First-principles data

crystal & space group & case & method & remark & result \\
\hline
As & - & sheet, +1% uniaxial strain in its plane, at right angles to a shortest lattice vector & SevenNet-l3i5 (machine-learned potential) & - & E$_{strained}$ − E$_{unstrained}$ 0.216 meV atom⁻¹; uniaxial stress (tension positive) 0.155 N/m \\
Cl1 Ge2 N1 & - & two-dimensional (2D) nanosheet, isotropic in-plane strain of -1% & DFT-PBE & - & E$_{strained}$ − E$_{unstrained}$ 0.763 meV atom⁻¹; average in-plane stress (tensile positive) -0.392 N/m \\
monoclinic Ge1 Hf1 N8 Si2 Sn2 & Cm, #8 & +1.6% [001] uniaxial strain & SevenNet-0+D3(BJ) (machine-learned potential) & - & E$_{strained}$ − E$_{unstrained}$ 2.372 meV atom⁻¹; uniaxial stress (+ tensile, − compressive) 4.230 GPa \\
orthorhombic Hf1 O8 Ti1 Zr2 & Cmmm, #65 & under biaxial strain of -3% in the (001) plane, other dimensions fixed & DFT-PBE & - & E$_{strained}$ − E$_{unstrained}$ 33.15 meV atom⁻¹; direction-averaged in-plane stress σ$_{ip}$ (positive for tension) -14.90 GPa \\
trigonal ordered Ga$_{0.5}$Al$_{0.5}$N & P3m1, #156 & [11-20] axis strained by -2.25%, remaining dimensions unchanged & DFT (LDA) & - & E$_{strained}$ − E$_{unstrained}$ 6.806 meV atom⁻¹; uniaxial stress (+ tensile, − compressive) -9.006 GPa \\
β-MoSi2 & P6222 & +3% biaxial strain in the (0001) plane & DFT-PBE & - & E$_{strained}$ − E$_{unstrained}$ 27.47 meV atom⁻¹; direction-averaged in-plane stress σ$_{ip}$ (positive for tension) 10.26 GPa \\
orthorhombic Al1 In1 N3 Sc1 & Imm2, #44 & -0.5% [001] uniaxial strain & DFT-PBE & - & E$_{strained}$ − E$_{unstrained}$ 0.285 meV atom⁻¹; uniaxial stress (+ tensile, − compressive) -1.655 GPa \\
B2 MgAu & - & under biaxial strain of +1.5% in the (111) plane & EAM (force field) & - & E$_{strained}$ − E$_{unstrained}$ 5.365 meV atom⁻¹; direction-averaged in-plane stress σ$_{ip}$ (positive for tension) 2.921 GPa \\
monoclinic ordered In$_{0.75}$Al$_{0.25}$N & C2/m, #12 & [010] axis strained by +2%, remaining dimensions unchanged & GFN1-xTB (tight binding) & - & E$_{strained}$ − E$_{unstrained}$ 3.459 meV atom⁻¹; uniaxial stress (+ tensile, − compressive) 4.007 GPa \\
orthorhombic ordered Ge$_{0.25}$Si$_{0.75}$O$_2$ & Cmmm, #65 & under biaxial strain of +0.8% in the (001) plane & rigid-ion Morse (force field) & - & E$_{strained}$ − E$_{unstrained}$ 1.444 meV atom⁻¹; direction-averaged in-plane stress σ$_{ip}$ (positive for tension) 3.260 GPa \\
orthorhombic Fe1 I1 P1 & Pmn2$_1$, #31 & -1% [010] uniaxial strain & revPBE & - & E$_{strained}$ − E$_{unstrained}$ 0.599 meV atom⁻¹; uniaxial stress (+ tensile, − compressive) -0.864 GPa \\
rhombohedral ordered PbSe$_{0.2}$Te$_{0.8}$ & R-3m, #166 & [11-20] axis strained by -4.5%, remaining dimensions unchanged & DFT-PBEsol & - & E$_{strained}$ − E$_{unstrained}$ 18.53 meV atom⁻¹; uniaxial stress (+ tensile, − compressive) -4.240 GPa \\
monoclinic Cd1 Ga4 O8 Zn1 & C2/m, #12 & under biaxial strain of -1% in the (001) plane & SevenNet-0 (machine-learned potential) & - & E$_{strained}$ − E$_{unstrained}$ 2.105 meV atom⁻¹; direction-averaged in-plane stress σ$_{ip}$ (positive for tension) -3.009 GPa \\
trigonal Cd1 Mg3 S3 Te1 & P3m1, #156 & under biaxial strain of +2% in the (0001) plane, other dimensions fixed & PET-MAD-S 1.6+D3(BJ) (machine-learned potential) & - & E$_{strained}$ − E$_{unstrained}$ 7.326 meV atom⁻¹; direction-averaged in-plane stress σ$_{ip}$ (positive for tension) 2.243 GPa \\
tetragonal ordered Zr$_{0.5}$Hf$_{0.5}$O$_2$ & P-4m2, #115 & under biaxial strain of +1% in the (001) plane & PET-MAD-S 1.6 (machine-learned potential) & - & E$_{strained}$ − E$_{unstrained}$ 4.040 meV atom⁻¹; direction-averaged in-plane stress σ$_{ip}$ (positive for tension) 5.696 GPa \\
hexagonal Ir1 Mn6 Pt1 & P-6m2, #187 & under biaxial strain of +1.5% in the (0001) plane & DFT (LDA) & doubtful: it includes the strain energy of another functional's geometry & E$_{strained}$ − E$_{unstrained}$ 31.37 meV atom⁻¹ \\
ZrVAl6 & P4/mmm & +1.5% shear strain between [110] and [001] & MACE-MPA-0 (machine-learned potential) & - & E$_{strained}$ − E$_{unstrained}$ 0.880 meV atom⁻¹; shearing stress (τ) 1.188 GPa \\
Si3Ge3N8 & Pm & -2.25% biaxial strain in the (001) plane & DFT (r2SCAN) & - & E$_{strained}$ − E$_{unstrained}$ 16.00 meV atom⁻¹; direction-averaged in-plane stress σ$_{ip}$ (positive for tension) -10.29 GPa \\
PbO & - & sheet, +6% uniaxial strain in its plane, at right angles to a shortest lattice vector, other dimensions held & DFT (LDA) & - & E$_{strained}$ − E$_{unstrained}$ 12.84 meV atom⁻¹; uniaxial stress (tension positive) 1.725 N/m \\
rhombohedral Bi1 Na1 O6 Ti2 & R3, #146 & [0001] axis strained by +1.6%, remaining dimensions unchanged & PET-MAD-S 1.6 (machine-learned potential) & - & E$_{strained}$ − E$_{unstrained}$ 1.535 meV atom⁻¹; uniaxial stress (+ tensile, − compressive) 2.569 GPa \\
InGaSeTe & Fmmm & +3.6% uniaxial strain along [100], other dimensions held & DFT-PBE & - & E$_{strained}$ − E$_{unstrained}$ 6.998 meV atom⁻¹ \\
Ni6AuHg & P-6m2 & +2.25% biaxial strain in the (11-20) plane, other dimensions held & DFT-PBEsol & doubtful & E$_{strained}$ − E$_{unstrained}$ 15.07 meV atom⁻¹ \\
zinc-blende ZnS & - & under biaxial strain of +1.5% in the (001) plane & DFT-PBE & - & E$_{strained}$ − E$_{unstrained}$ 1.726 meV atom⁻¹; direction-averaged in-plane stress σ$_{ip}$ (positive for tension) 1.229 GPa \\
tetragonal In1 N4 Sc2 Y1 & I-4m2, #119 & [001] axis strained by -3%, remaining dimensions unchanged & MACE-MPA-0 (machine-learned potential) & - & E$_{strained}$ − E$_{unstrained}$ 12.17 meV atom⁻¹; uniaxial stress (+ tensile, − compressive) -10.81 GPa \\